Simulation summary

| Compound | Symmetry | Case | Theory | Remark | Result |
|---|---|---|---|---|---|
| wurtzite ZnO | - | silicon–silver defect pair (SiZn–AgZn), charge +2, C1 symmetry, local vibrational mode: the highest of 4, mainly a stretch of O-Si | r2SCAN | - | fraction of the mode's kinetic energy on one O atom 1.63 Å from the defect Si atom 0.55; kinetic energy distribution (KED) fraction for the Si atom in the defect 0.42; polar angle θ of the displacement relative to c (defect Si) 69 ° |
| wurtzite GaN | P6₃mc, no. 186 | fluorine–silicon defect pair (Fᵢ–Si(Ga)), charge 0, Cs symmetry, local vibrational mode: the 6th highest of 10 found about its light atoms, shared by the defect's F and Si, in a phonon gap | r2SCAN | further local modes may be missing | kinetic energy distribution (KED) fraction for the F atom in the defect 0.37; kinetic energy distribution (KED) fraction for the Si atom in the defect 0.17; fraction of the mode's kinetic energy on one N atom 1.84 Å from the defect Si atom 0.09; fraction of the mode's kinetic energy on one N atom 1.85 Å from the defect Si atom 0.08; fraction of the mode's kinetic energy on an N atom 1.83 Å from the defect's Si (larger fraction of 2 such atoms) 0.05; fractional contribution to the mode's kinetic energy from the smaller contributor of 2 nitrogen atoms 1.83 Å from the defect's silicon 0.04 |
| zinc-blende AlAs | - | hydrogen–vacancy defect pair (Hᵢ–V(As)), charge -1, Cs symmetry, local vibrational mode: the 5th highest of 5, mostly of atoms other than the defect's H, in a phonon gap | r2SCAN | - | fraction of the mode's kinetic energy on one Al atom 1.87 Å from the defect H atom 0.45; fraction of the mode's kinetic energy on a nearby As atom 0.17; fraction of the mode's kinetic energy on one Al atom 1.64 Å from the defect H atom 0.03 |
| zinc-blende InP | - | selenium–carbon defect pair (SeP–CP), charge 0, Cs symmetry, local vibrational mode: the 2nd highest of 3 | r2SCAN | - | kinetic energy distribution (KED) fraction for the C atom in the defect 0.95; fraction of the mode's kinetic energy on one In atom 2.23 Å from the defect C atom 0.02; angular deviation from ⟨110⟩ of the motion of the carbon atom in the defect 1 ° |
| monoclinic ZrO2 | P21/c | Al on Zr's site next to N on O's site, charge +2, at a 3-fold site of O, C1 symmetry, local vibrational mode: the only one | r2SCAN | - | kinetic energy distribution (KED) fraction for the N atom in the defect 0.56; fraction of the mode's kinetic energy on one O atom 1.42 Å from the defect N atom 0.28; fraction of the mode's kinetic energy on one O atom 1.46 Å from the defect N atom 0.13; kinetic energy distribution (KED) fraction for the Al atom in the defect 0.02 |
| molybdenite (MoS₂) | P6₃/mmc, no. 194 | nitrogen–carbon defect pair (NS–CS), 2H polytype, at the measured lattice, charge -1, C3v symmetry, local vibrational mode: the 2nd highest of 4, shared by the defect's C and N | r2SCAN | - | kinetic energy distribution (KED) fraction for the C atom in the defect 0.54; kinetic energy distribution (KED) fraction for the N atom in the defect 0.39; squared amplitude of the normalised mass-weighted eigenvector on a Mo atom 2.02 Å from the defect C, larger of 2 such values 0.03; fraction of the mode's kinetic energy on a Mo atom 2.02 Å from the defect's C atom (smaller fraction of 2 such atoms) 0.03; polar angle θ of the displacement relative to c (defect C) 8 ° |
| zinc-blende GaAs | F-43m, no. 216 | hydrogen–oxygen defect pair (Hᵢ–O(As)), charge +2, Cs symmetry, local vibrational mode: the 5th highest of 5 | r2SCAN | - | kinetic energy distribution (KED) fraction for the O atom in the defect 0.56; fraction of the mode's kinetic energy on a Ga atom 2.06 Å from the defect's O atom 0.14; fraction of the mode's kinetic energy on a Ga atom 2.05 Å from the defect's O atom 0.14; angular deviation from ⟨100⟩ of the motion of the oxygen atom in the defect 14 ° |
| quartz-type GeO₂ | - | boron incorporated on the germanium sublattice (BGe), charge -1, C2 symmetry, local vibrational mode: the highest of 4, in a phonon gap | r2SCAN | - | kinetic energy distribution (KED) fraction for the B atom in the defect 0.48; fraction of the mode's kinetic energy on one O atom 1.47 Å from the defect B atom 0.14; fraction of the mode's kinetic energy on one O atom 1.48 Å from the defect B atom 0.10; fraction of the mode's kinetic energy on an O atom 1.49 Å from the defect's B (larger fraction of 2 such atoms) 0.06; fractional contribution to the mode's kinetic energy from the smaller contributor of 2 oxygen atoms 1.49 Å from the defect's boron 0.06; polar angle θ of the displacement relative to c (defect B) 87 ° |
| B1 MgO | - | carbon incorporated on the oxygen sublattice (CO), charge +4, C3v symmetry, local vibrational mode: the 2nd highest of 2, 2-fold degenerate | r2SCAN | - | kinetic energy distribution (KED) fraction for the C atom in the defect 0.66; highest single-atom kinetic energy fraction of the mode among 3 O neighbors at 1.47 Å from the defect C atom 0.06; fraction of the mode's kinetic energy on an O atom 1.47 Å from the defect's C (2nd largest fraction among 3 such atoms) 0.06; mode kinetic energy fraction on O at 1.47 Å from the defect C atom (3rd highest value among 3 such neighbors) 0.06; largest single-atom fractional contribution to the mode kinetic energy among the 3 Mg neighbors 2.14 Å away from the C of the defect 0.03; fraction of the mode's kinetic energy on a Mg atom 2.14 Å from the defect's C atom (2nd largest fraction among 3 such atoms) 0.03 |
| HfO2 | Pca21 | Ti on Hf's site next to interstitial H, charge +1, C1 symmetry, local vibrational mode: the 2nd highest of 3, a bend or wag of H across its bond to O | r2SCAN | - | kinetic energy distribution (KED) fraction for the H atom in the defect 0.92; fraction of the mode's kinetic energy on one O atom 0.98 Å from the defect H atom 0.05 |
| hexagonal La₂O₃ | P-3m1, no. 164 | nitrogen–nitrogen defect pair (NO–NO), charge +3, at a 4-fold site of O, C2h symmetry, local vibrational mode: the only one, mainly a stretch of N-N | r2SCAN | - | kinetic energy distribution (KED) fraction for one of the two N atoms in the defect 0.50; modal KE fraction on the other defect N 0.50; angle of the mode eigenvector to the crystallographic c axis at the second of the defect's two nitrogen atoms 58 ° |
| bixbyite In₂O₃ | Ia-3, no. 206 | interstitial fluorine (Fᵢ), charge 0, C1 symmetry, local vibrational mode: the highest of 2, mostly of atoms other than the defect's F | r2SCAN | - | fraction of the mode's kinetic energy on one O atom 2.47 Å from the defect F atom 0.63; fraction of the mode's kinetic energy on a nearby O atom 0.10; kinetic energy distribution (KED) fraction for the F atom in the defect 0.06 |
| 4H-SiC | P63mc | B on Si's site next to Mg on Si's site, 4H polytype, charge 0, C1 symmetry, local vibrational mode: the 3rd highest of 3, mostly of atoms other than the defect's B, in a phonon gap | r2SCAN | the ground state's spin is unsure | fraction of the mode's kinetic energy on a C atom 1.76 Å from the defect's B atom 0.02 |
| wurtzite AlN | P6₃mc, no. 186 | nitrogen–sulfur defect pair (Nᵢ–S(N)), charge 0, Cs symmetry, local vibrational mode: the 2nd highest of 2 | r2SCAN | may lie within the host's longitudinal optical band | kinetic energy distribution (KED) fraction for the N atom in the defect 0.65; fraction of the mode's kinetic energy on an Al atom 1.80 Å from the defect's N (larger fraction of 2 such atoms) 0.10; fractional contribution to the mode's kinetic energy from the smaller contributor of 2 aluminum atoms 1.80 Å from the defect's nitrogen 0.10; polar angle θ of the displacement relative to c (defect N) 82 ° |
| cubic Y₂O₃ | Ia-3, no. 206 | nitrogen–aluminum defect pair (NO–AlY), charge +2, C1 symmetry, local vibrational mode: the 5th highest of 5 | r2SCAN | may lie within the host's longitudinal optical band | fraction of the mode's kinetic energy on an O atom 1.81 Å from the defect's Al (larger fraction of 2 such atoms) 0.44; fraction of the mode's kinetic energy on one O atom 1.78 Å from the defect Al atom 0.17; kinetic energy distribution (KED) fraction for the Al atom in the defect 0.08; kinetic energy distribution (KED) fraction for the N atom in the defect 0.08; fractional contribution to the mode's kinetic energy from the smaller contributor of 2 oxygen atoms 1.81 Å from the defect's aluminum 0.04 |
| zinc-blende SiGe | F-43m | Sb on Si's site next to interstitial F, an ordered alloy, charge 0, Cs symmetry, local vibrational mode: the highest of 5 found about its light atoms, mostly of atoms other than the defect's F | r2SCAN | the defect has a further local mode, which wasn't calculated | fraction of the mode's kinetic energy on a Si atom 1.84 Å from the defect's F atom 0.48; mode kinetic energy fraction on the larger contributor of 2 nearby Ge atoms 0.08; mode kinetic energy fraction on the smaller contributor of 2 nearby Ge atoms 0.03 |